{"formula": "Cd1 Hg1 Sr1", "sg": "P-6m2", "xc": "r2SCAN", "average Bader charge of Sr [e]": 1.38, "average Bader charge of Hg [e]": -0.97, "average Bader charge of Cd [e]": -0.42}
{"formula": "Pd3 Rh1 Y4", "sg": "Pmm2", "xc": "r2SCAN", "elastic constant C11 [GPa]": 111, "elastic constant C12 [GPa]": 82.4, "elastic constant C13 [GPa]": 57.9, "elastic constant C22 [GPa]": 121, "elastic constant C23 [GPa]": 91.2, "elastic constant C33 [GPa]": 139}
{"formula": "Co1 In5 Y1", "sg": "P4/mmm", "xc": "r2SCAN", "ε″ (interband, 0.5 eV)": 37, "ε″ (interband, 0.75 eV)": 36, "ε″ (interband, 1 eV)": 29, "ε″ (interband, 1.25 eV)": 26, "ε″ (interband, 1.5 eV)": 26, "ε″ (interband, 2 eV)": 39}
{"formula": "I3 Lu1 O9", "sg": "P21/c", "xc": "r2SCAN shifted to the HSE06 gap", "photon energy hν at the 1 per micron onset of direct absorption [eV]": 5.24, "calculated onset–gap separation (E_onset − E_gap) [eV]": 0.05, "photon energy hν at the 10 per micron onset of direct absorption [eV]": 5.34, "direct contribution to the absorption coefficient at 589 nm [per μm]": 0.00, "photovoltaic efficiency limit of a 0.5 μm film from direct optical transitions [%]": 0.0}